{"compound": "monoclinic As2Te2S", "space_group": "C2/m", "method": "rev-vdW-DF2", "binding energy of chains [meV/Å]": 390, "free chain's energy above the lowest solid [meV/Å]": 390}